| compound | space group | system | method | theoretical VBM–CBM gap [eV] |
|---|---|---|---|---|
| BaRhIn2 | - | (001) film, about 8 Å thick, with Ga for the outermost In | hybrid DFT (HSE06) | 0.00 |
| NaHS | Pmc21 | - | DFT (LDA) | 2.76 |